| crystal | system | method | Ru 5s weight in the hole orbital created by vertical ionization [%] | Ru 4d weight in the hole orbital created by vertical ionization [%] | O 2p weight in the hole orbital created by vertical ionization [%] | weight of the vertical-ionisation hole orbital outside the span of the occupied free-atom shells [%] | root-mean-square radius of the orbital emptied on vertical ionisation [Å] |
|---|---|---|---|---|---|---|---|
| gaseous RuO | name: ruthenium monoxide | ωB97M-V//ωB97X-D3(BJ) | 50 | 28 | 15 | 6 | 1.6 |